First-principles data

r2SCAN+rVV10 predicts that InNpSnCl₆ (P-31c, #163) has a first-neighbor distance r(Np–Cl) of 2.75 Å, a first-neighbor distance r(Sn–Cl) of 2.83 Å and a first-neighbor distance r(In–Cl) of 3.14 Å.
r²SCAN gives La₄Ni₂Au (Cc, #9) a first-neighbor distance r(La–Ni) of 2.64 Å and a first-neighbor distance r(Ni–Au) of 2.81 Å.
r²SCAN gives ScRu₂In (P4/mmm, #123) a first-neighbor distance r(Ru–In) of 2.77 Å and a first-neighbor distance r(Sc–Ru) of 2.77 Å.
r2SCAN+rVV10 gives Rb2CoPt2S4 (C2/m) a first-neighbor distance r(Co–S) of 2.23 Å, a first-neighbor distance r(Pt–S) of 2.35 Å and a first-neighbor distance r(Rb–S) of 3.39 Å.
r2SCAN+U predicts that NbVF₆ (Fm-3m, #225) has a first-neighbor distance r(Nb–F) of 1.99 Å and a first-neighbor distance r(V–F) of 2.05 Å.
r²SCAN predicts that Ca2Ni3Sn2 (Pmma) has a first-neighbor distance r(Ni–Sn) of 2.48 Å, a dNN(Ni–Ni) of 2.64 Å, a first-neighbor distance r(Ca–Ni) of 2.75 Å and a first-neighbor distance r(Ca–Sn) of 3.16 Å.
r²SCAN gives Zr8Bi2S (C2/m) a first-neighbor distance r(Zr–S) of 2.59 Å, a dNN(Zr–Zr) of 2.85 Å and a first-neighbor distance r(Zr–Bi) of 3.00 Å.
r2SCAN+U gives CuCrF₅ (C2/c, #15) a first-neighbor distance r(Cu–F) of 1.85 Å and a first-neighbor distance r(Cr–F) of 1.89 Å.
r²SCAN predicts that SrLaPd₄Si₄ (P4/mmm, #123) has a dNN(Si–Si) of 2.43 Å, a first-neighbor distance r(Pd–Si) of 2.48 Å, a first-neighbor distance r(La–Si) of 3.28 Å and a first-neighbor distance r(Sr–Pd) of 3.29 Å.
r²SCAN gives Zr2FeCo3 (R-3m) a first-neighbor distance r(Fe–Co) of 2.45 Å and a first-neighbor distance r(Zr–Co) of 2.85 Å.
r²SCAN gives CaPd₂GeSi (I4mm, #107) a first-neighbor distance r(Pd–Si) of 2.43 Å, a first-neighbor distance r(Ge–Si) of 2.44 Å and a first-neighbor distance r(Ca–Ge) of 3.22 Å.
r²SCAN predicts that PtGa₂Al₈ (C2/m, #12) has a first-neighbor distance r(Pt–Al) of 2.48 Å, a dNN(Al–Al) of 2.63 Å and a first-neighbor distance r(Ga–Al) of 2.64 Å.
r²SCAN predicts that Sc₂Hf₂BiSb (I4mm, #107) has a dNN(Hf–Hf) of 2.96 Å, a first-neighbor distance r(Sc–Sb) of 2.96 Å and a first-neighbor distance r(Sc–Bi) of 3.00 Å.
r2SCAN+rVV10 predicts that AlGeI (Cmcm) has a first-neighbor distance r(Al–Ge) of 2.45 Å and a first-neighbor distance r(Al–I) of 2.71 Å.
r²SCAN predicts that FeCo₁₄Ni (Amm2, #38) has a dNN(Co–Co) of 2.43 Å, a first-neighbor distance r(Co–Ni) of 2.44 Å and a first-neighbor distance r(Fe–Co) of 2.48 Å.
r²SCAN gives Rb₂NpO₃ (Cmc2₁, #36) a first-neighbor distance r(Np–O) of 2.03 Å and a first-neighbor distance r(Rb–O) of 2.81 Å.
r²SCAN predicts that BiGaSnO₅ (C2/c, #15) has a first-neighbor distance r(Ga–O) of 1.83 Å, a first-neighbor distance r(Sn–O) of 2.00 Å and a first-neighbor distance r(Bi–O) of 2.24 Å.
r2SCAN+rVV10 predicts that Ag₃ThBr₈ (R-3m, #166) has a first-neighbor distance r(Ag–Br) of 2.69 Å and a first-neighbor distance r(Th–Br) of 2.85 Å.
r2SCAN+rVV10 predicts that Y₄Sb₃S (Cmmm, #65) has a first-neighbor distance r(Y–S) of 2.94 Å and a first-neighbor distance r(Y–Sb) of 3.02 Å.
r2SCAN+rVV10 gives C₁₂H₁₅ClFN (P2₁, #4) a first-neighbor distance r(H–N) of 1.05 Å, a first-neighbor distance r(C–H) of 1.07 Å, a dNN(C–C) of 1.20 Å, a first-neighbor distance r(C–F) of 1.35 Å and a first-neighbor distance r(H–Cl) of 2.04 Å.
r²SCAN predicts that CuPH2Se4 (P1) has a first-neighbor distance r(H–Se) of 1.48 Å, a first-neighbor distance r(P–Se) of 2.16 Å and a first-neighbor distance r(Cu–Se) of 2.39 Å.
r2SCAN+rVV10 predicts that Cs₃Ag₂PuBr₉ (P-3m1, #164) has a first-neighbor distance r(Ag–Br) of 2.69 Å, a first-neighbor distance r(Pu–Br) of 2.78 Å and a first-neighbor distance r(Cs–Br) of 3.73 Å.
r2SCAN+rVV10 gives K₂BeSe₂ (Ibam, #72) a first-neighbor distance r(Be–Se) of 2.29 Å and a first-neighbor distance r(K–Se) of 3.26 Å.
r²SCAN predicts that Y₃NiRh₂In₃ (P-62m, #189) has a first-neighbor distance r(Ni–In) of 2.66 Å, a first-neighbor distance r(Rh–In) of 2.87 Å and a first-neighbor distance r(Y–Rh) of 2.96 Å.
r²SCAN predicts that VCoIr6 (P4/mmm) has a first-neighbor distance r(Co–Ir) of 2.69 Å, a dNN(Ir–Ir) of 2.69 Å and a first-neighbor distance r(V–Ir) of 2.69 Å.
r2SCAN+rVV10 predicts that HgCdBr3 (C2/m) has a first-neighbor distance r(Hg–Br) of 2.57 Å and a first-neighbor distance r(Cd–Br) of 2.70 Å.
r²SCAN predicts that SrFeCuAs₂ (I-4m2, #119) has a first-neighbor distance r(Cu–As) of 2.43 Å, a first-neighbor distance r(Fe–As) of 2.43 Å and a first-neighbor distance r(Sr–As) of 3.31 Å.
r2SCAN+rVV10 gives C₁₅H₁₄ClCuN₃O₆ (P-1, #2) a dNN(C–C) of 1.37 Å, a first-neighbor distance r(C–Cl) of 1.74 Å and a first-neighbor distance r(N–Cu) of 1.92 Å.
r²SCAN gives Pd₈Zn₂Se (Immm, #71) a first-neighbor distance r(Pd–Se) of 2.42 Å, a first-neighbor distance r(Pd–Zn) of 2.66 Å and a dNN(Pd–Pd) of 2.68 Å.
r²SCAN gives La₂MgNi₉ (R3m, #160) a dNN(Ni–Ni) of 2.42 Å, a first-neighbor distance r(Mg–Ni) of 2.83 Å and a first-neighbor distance r(La–Ni) of 2.87 Å.
r²SCAN predicts that ZrRhZn₄ (F-43m, #216) has a dNN(Zn–Zn) of 2.49 Å, a first-neighbor distance r(Rh–Zn) of 2.93 Å and a first-neighbor distance r(Zr–Zn) of 2.93 Å.
r²SCAN predicts that Cu₉Zn₂Ga (P4/mmm, #123) has a dNN(Cu–Cu) of 2.56 Å, a first-neighbor distance r(Cu–Zn) of 2.56 Å and a first-neighbor distance r(Cu–Ga) of 2.57 Å.